Simulation summary

crystal, space group, case, functional, remark, result
BaFe2OS2, Pmmn, -, r²SCAN and HSE06, -, highest polar LO phonon frequency 690 cm-1
ZnSiAsP, Cc, -, DFT (r2SCAN), -, mean vibrational wavenumber of the Zn sublattice 154 cm-1; mean vibrational wavenumber of the Si sublattice 350 cm-1; mean vibrational wavenumber of the As sublattice 187 cm-1; mean vibrational wavenumber of the P sublattice 314 cm-1
TlRe3Se4Cl2, P-1, calculated at 300 K, r²SCAN+rVV10, -, median phonon mean free path for heat conduction 14 nm; median velocity of the phonons responsible for heat conduction 1.3 km/s; median relaxation time of heat-carrying phonons 10 ps
CuAl3P2Se2, P-4m2, calculated at 300 K, DFT (r2SCAN), -, median phonon mean free path for heat conduction 55 nm; median velocity of the phonons responsible for heat conduction 2.6 km/s; median relaxation time of heat-carrying phonons 22 ps
AgAsO4, C2/c, calculated at 300 K, DFT (r2SCAN), -, phonon thermal conductivity along the a axis 13 W/(m K); κ_ph ∥ b 4.4 W/(m K); c-axis phonon thermal conductivity k_ph 10 W/(m K)
In2CrF6, P-1, -, r²SCAN+U and HSE06, -, highest polar LO phonon frequency 584 cm-1
Ba5P9, Fdd2, -, r²SCAN+rVV10, -, formation energy from the elements -1.06 eV per atom
Ba2PdZrO6, Fm-3m, -, DFT (r2SCAN), -, average on-site IFC (Ba) 113 N/m; average on-site IFC (Pd) 541 N/m; average on-site IFC (Zr) 326 N/m; average on-site IFC (O) 175 N/m
aluminum arsenite (AlAsO3), R-3, mobile electrons, HSE06+SOC, -, (S²σ/τ)_max at T = 300 K 24 ×10¹⁰ W/(m K² s); (S²σ/τ)_max at T = 600 K 45 ×10¹⁰ W/(m K² s); (S²σ/τ)_max at T = 900 K 61 ×10¹⁰ W/(m K² s)
molybdenum disulfide (MoS2), P63/mmc, -, r²SCAN and r²SCAN+rVV10, has imaginary modes, highest polar LO phonon frequency 472 cm-1
Sc4Ti3O12, P1, mobile electrons, HSE06+SOC, -, (S²σ/τ)_max at T = 300 K 6.7 ×10¹⁰ W/(m K² s); (S²σ/τ)_max at T = 600 K 9.9 ×10¹⁰ W/(m K² s); (S²σ/τ)_max at T = 900 K 11 ×10¹⁰ W/(m K² s)
PtTi3S8, R-3m, -, HSE06+SOC, -, "S_a (undoped, 600 K) 181 μV/K; S_a (undoped, 900 K) 129 μV/K; undoped c-axis Seebeck coefficient at 600 K -439 μV/K; undoped c-axis Seebeck coefficient at 900 K -354 μV/K"
HoSeF, Pnma, calculated at 300 K, DFT (r2SCAN), -, 3rd-order/2nd-order force ratio in percent for thermal displacements with classical statistics 18; percentage share of four-phonon interactions in the scattering of heat-conducting phonons 14; percentage contribution of tunneling to thermal conductivity 4
CoSF, P2/m, -, r²SCAN and HSE06, -, high-frequency dielectric constant ε_∞ 5.64; phonon contribution to the static permittivity 2.19; n 2.37; birefringence magnitude 0.567; electronic zero-frequency reflectivity R(0) 0.166; electronic polarizability 5.84 Å³ per formula unit
SrSi(PO4)2, C2/m, -, DFT (r2SCAN), -, highest polar LO phonon frequency 1268 cm-1
Nb2PS10, P21212, at 300 K, r²SCAN+rVV10, -, median phonon mean free path for heat conduction 28 nm; median velocity of the phonons responsible for heat conduction 1.6 km/s; median relaxation time of heat-carrying phonons 17 ps
HfFeRuSn, F-43m, -, DFT (r2SCAN), -, average on-site IFC (Hf) 212 N/m; average on-site IFC (Fe) 145 N/m; average on-site IFC (Ru) 215 N/m; average on-site IFC (Sn) 196 N/m
RbYbO2, R-3m, calculated at 300 K, DFT (r2SCAN), -, median group velocity of heat-carrying phonons along the direction of lowest thermal conductivity 1.6 km/s; median τ of heat-carrying phonons along the direction of lowest κ 13 ps
LiUO2(AsO4)·4H2O, P4/n, -, r²SCAN+rVV10, -, square root of the per-axis mean-square displacement (MSD) of Li at 298 K 0.155 angstrom; square root of the per-axis mean-square displacement (MSD) of U at 298 K 0.103 angstrom; square root of the per-axis mean-square displacement (MSD) of H at 298 K 0.196 angstrom; square root of the per-axis mean-square displacement (MSD) of As at 298 K 0.106 angstrom; square root of the per-axis mean-square displacement (MSD) of O at 298 K 0.145 angstrom
AlTi2O5, Cmcm, -, r²SCAN+U, -, modulus of volume elasticity 198 GPa
lithium oxide (Li2O), P42/mnm, calculated at 300 K, DFT (r2SCAN), -, lattice component of thermal conductivity (κ_l) 21 W/(m K); k_L (no isotope scattering) 21 W/(m K); phonon thermal conductivity κ_ph in grains of size 100 nm 17 W/(m K); lattice contribution to the thermal diffusivity 6.6 mm²/s; isochoric heat capacity Cv 3.11 MJ/(m³ K); mode-heat-capacity-weighted average anharmonic linewidth as a percentage of frequency 1.7
Ag2BeSiTe4, I-4, -, r²SCAN and r²SCAN+rVV10, signs depend on the cell's orientation, electro-optic coefficient r41 -4.84 pm/V; electro-optic coefficient r63 -4.38 pm/V; electro-optic coefficient r13 -1.20 pm/V; electro-optic coefficient r51 -1.03 pm/V
MgCdTeSe, R3m, -, DFT (r2SCAN), -, Fröhlich binding energy for holes 30 meV; electron Fröhlich polaron binding energy 14 meV
Cd3ZnO4, Pmn21, calculated at 300 K, DFT (r2SCAN), -, phonon thermal conductivity along the a axis 6.5 W/(m K); κ_ph ∥ b 5.7 W/(m K); c-axis phonon thermal conductivity k_ph 8.2 W/(m K)